Formula, Symmetry, Case, Method, Remark, Result
α-cristobalite SiO₂(101) surface with 4.9 single silanol groups per nm², -, "O atom (in C6H20HfLaN3O2; bonded to 2 H and La; donating an H bond to O) of the adsorbed product of the step La-O-H* + Hf(NMe2)4 → La-O-Hf(NMe2)3* + HNMe2 (earlier: LaCp3 binds at O-H and loses Cp as CpH, then H2O replaces the grafted group's Cp with OH, releasing CpH (twice)), coverage 0.61 per nm²", r²SCAN ΔSCF on r²SCAN+rVV10 geometries, "its lab check passed, but had no case like this; the product may have lower forms", initial-state component of the O 1s binding energy shift with respect to the substrate line 0.77 eV
adsorbate-free TiN(100) versus a-Si₃N₄ with coverages of 4.3 NH₂ nm⁻² and 4.3 NH nm⁻², -, "initial uptake of tricarbonyl(1,3-cyclohexadiene)ruthenium after the inhibitor pyridine (100 Pa; a full layer wherever it stays), precursor at 10 Pa", transition-state theory on optB88-vdW//r²SCAN+rVV10 (no better than guessing on published processes), "r2SCAN+rVV10 missed its lab check on sticking probabilities; first steps on ideal surfaces, not a film's selectivity; one patch of a glass that a learned potential made; the limits are for a further step that takes 1 s or no time; the slab has a lower form; this approach missed its lab check on selectivity; uptake on TiN(100) is rough", lower limit of log10(uptake rate on TiN(100) / uptake rate on Si₃N₄) at 150 °C -16.2; lower limit of log10(uptake rate on TiN(100) / uptake rate on Si₃N₄) at 250 °C -15.9; lower limit of log10(uptake rate on TiN(100) / uptake rate on Si₃N₄) at 350 °C -15.7; upper limit of lg(R_TiN(100)/R_Si₃N₄) at T = 150 °C -11.7; upper limit of lg(R_TiN(100)/R_Si₃N₄) at T = 250 °C -9.9; upper limit of lg(R_TiN(100)/R_Si₃N₄) at T = 350 °C -8.6
non-crystalline Ga-Zn oxide of metal composition Ga:Zn = 5:1, -, "H atom (nearest O at 0.989 and 2.92 Å; its O has Ga at 1.90 Å (which has 5 O), Ga at 1.96 Å (4 O)) at an O vacancy holding two H (charge +1; as one H on metal and a hydroxyl; the missing O was bonded to 3 Ga; nearest metals Ga at 1.8 Å, Ga at 1.9 Å, Ga at 2.3 Å, Zn at 2.8 Å and Ga at 3.0 Å)", HSE06 on r²SCAN geometries, not checked against measurements; a learned potential made the glass; this form is never the stable one in HSE06, isotropic ¹H HFCC -14.7 MHz; ¹H hyperfine interaction along the principal axis of weakest coupling 29.9 MHz; intermediate-magnitude principal value of the ¹H hyperfine tensor -35.0 MHz; largest-magnitude eigenvalue of the ¹H hyperfine matrix -38.9 MHz
amorphous InGaZnO₄ with 6.9×10¹⁴ OH/cm², -, "reaction Ru(tmm)(CO)3 → Ru(tmm)(CO)2* + CO (Ru(tmm)(CO)3 = tricarbonyl(trimethylenemethane)ruthenium) at a full inhibitor layer of butanethiol (bound by BuSH + OH* → C4H9S* + H2O; 5.2 per nm²), 1.16 nm² cell, gas at 10 Pa", transition-state theory on HSE06-D3(BJ)//r²SCAN+rVV10, "not checked against measurements; from a constrained structure, not a true saddle; one patch of a glass that a learned potential made; the slab has a lower form; with estimated vibrations", log10 of the rate constant from the adsorbed state in s⁻¹ at 250 °C -46.0
the Σ49 (9-14)[11-2] symmetric tilt grain boundary in fcc Cu, -, -, r2SCAN, not checked against measurements, ideal work of separation 2.82 J m⁻²
*CH₃CH → *CH₂CH + *H on the N/Ti-terminated TiN(100) facet, -, -, optB88-vdW//rev-vdW-DF2, the same calculation in rev-vdW-DF2 missed its lab check, reaction barrier measured from the adsorbed reactant 1.13 eV
the reaction CHNH* → CNH* + H* on Mo/N-terminated β-Mo2N(001), -, -, r²SCAN+rVV10//rev-vdW-DF2, the same calculation in rev-vdW-DF2 missed its lab check, reaction barrier measured from the adsorbed reactant 0.58 eV
"polar orthorhombic (space group No. 29) ZrO₂ with Al on 6.25% of cation sites, compensating V_O on 1.56% and uncompensated V_O on 1.56% of O sites", -, "stress-free, one quasi-random Zr30Al2O62 cell, uniform polarization reversal with the polar and spacer layers swapping roles", r²SCAN+rVV10, -, average relative displacement of anions and cations on polarization reversal 0.459 Å; average dynamical charge per anion along the switching path -2.00 e
the gas-phase dissociation ScH2(OH)⁺ (rearranged) → ScH(OH)⁺ + H, -, -, ωB97M-V//ωB97X-D3(BJ), not checked against measurements, ΔE of dissociation at 0 K 2.20 eV
zinc-blende GaAs, F-43m, "Mn_Ga, charge -1, 5 unpaired electrons, no free-carrier scattering, 1e20 defects/cm³, 300 K, relaxation-time approximation", HSE06 (partly with r²SCAN force constants) + T-matrix and Boltzmann transport, the same calculation in r2SCAN missed its lab check on dopants that give free carriers; the defect's scattering is probably a little low; leaves out scattering by the defect's spin or reorientation, upper cutoff frequency for 50% of the cumulative phonon thermal conductivity 1.6 THz; phonon mean-free-path threshold below which 50% of heat conduction occurs 170 nm
"MeOH adsorbed on fluorinated monoclinic HfO2(001), with 7.6 bridging F per nm²", -, "coverage 0.95 per nm², intact", RPBE-D3//r²SCAN+rVV10, "not checked against measurements; one of several forms of this termination; the surface is metastable, as it has a lower form", adsorption energy E_ads (negative = exothermic) -1.19 eV
gas-phase reaction Al(CH3CH(CH3)O)(CH3)2 + HOSiH2OSiH2OH → Al(OSiH2OSiH2OH)(CH3)2 + CH3CH(CH3)OH, -, second reactant: a molecular model of a pair of neighbouring silanols; surface modeled: silica, r²SCAN-D4//ωB97X-D3(BJ), "not checked against measurements; the new group bends back onto the metal, which a surface may not allow", ΔH of reaction at 298 K -82.8 kJ/mol
substitutional C atom in the top layer of Mo(110), -, C relaxes off the site, r²SCAN+rVV10 on rescaled rev-vdW-DF2 geometries, the same calculation in rev-vdW-DF2 missed its lab check on pure metals, "substitutional incorporation energy (C supplied by gaseous CH₄ minus 2 H₂, displaced Mo going to crystalline Mo) 2.48 eV; energy of the impurity at this site relative to the same kind of site 4.4 Å deep (negative means more stable here) -1.64 eV"
*CH₃CHCHC → *CH₂CHCHC + *H on the Al/Sc-terminated Al₃Sc(111) facet, -, -, r²SCAN+rVV10//rev-vdW-DF2, the same calculation in rev-vdW-DF2 missed its lab check, reaction barrier measured from the adsorbed reactant 0.82 eV
bare Cu(111) as against amorphous TiO₂ with 4.1 × 10¹⁴ OH/cm², -, "initial uptake of HfCl4 after the inhibitor 3-hexyne (100 Pa; a layer with a one-molecule gap in each cell wherever it stays), precursor at 10 Pa", transition-state theory on optB88-vdW//r²SCAN+rVV10 (no better than guessing on published processes), "r2SCAN+rVV10 missed its lab check on sticking probabilities; first steps on ideal surfaces, not a film's selectivity; one patch of a glass that a learned potential made; the limits are for a further step that takes 1 s or no time; this approach missed its lab check on selectivity; uptake on TiO2 is rough", "lower bound on log10(r_uptake on Cu(111) / r_uptake on TiO₂) at 150 °C -8.1; lower bound on log10(r_uptake on Cu(111) / r_uptake on TiO₂) at 250 °C -9.6; lower bound on log10(r_uptake on Cu(111) / r_uptake on TiO₂) at 350 °C -10.6; upper limit of the common logarithm of the uptake rate on Cu(111) divided by that on TiO₂, 150 °C 0.0; upper limit of the common logarithm of the uptake rate on Cu(111) divided by that on TiO₂, 250 °C 0.0; upper limit of the common logarithm of the uptake rate on Cu(111) divided by that on TiO₂, 350 °C 0.0"
wurtzite InN, P6₃mc, "vacancy on N's site, charge +3, no free-carrier scattering, averaged over directions", HSE06 (partly with r²SCAN force constants) + T-matrix and Boltzmann transport, the same calculation in r2SCAN missed its lab check on dopants that give free carriers; the defect's scattering is probably a little low; a lower structure may have been missed; this charge state may not be the stable one, critical defect concentration for a 10% drop in κL at room temperature 2.5e+18 cm⁻³; critical defect concentration for a 50% drop in κL at room temperature 3.8e+19 cm⁻³